r2SCAN+rVV10 gives the reaction Ge2H6 → GeH3* + GeH3* on bare (100)-oriented Si surface reconstructed into a p(2×2) pattern of tilted dimers (1.18 nm² cell) a Ge-Si distance at the transition state (a bond that the reaction forms, shorter of two) of 2.64 Å, a Ge-Si distance at the transition state (a bond that the reaction forms, longer of two) of 2.92 Å, a Ge-Ge separation in the transition state, bond broken in the reaction of 2.64 Å and a lower bound on the imaginary frequency along the reaction coordinate at the transition state of 223 1/cm.